Computed values

When the MoW$_{4}$ (100) surface [C2/m, No. 12] (film thickness 6.4 Å) is calculated with r2SCAN+rVV10, the work function is 4.52 eV.
When the Al$_{2}$NiCo (110) surface [P4/mmm, No. 123] (film thickness 8.2 Å) is calculated with GGA-PBE, the work function is 4.80 eV.
When the (10-10) surface of TiMoN2 [P-3m1] (4.9 Å film) is calculated with GGA-PBEsol, the work function is 4.38 eV.
When a (0001) film of RbSn3 (about 8 Å thick) is calculated with GGA-PBEsol, the work function is 2.26 eV.